Calculated properties

1. Sn2PbBr6 in R-3m, no. 166: r²SCAN+rVV10 volume 34 Å³/atom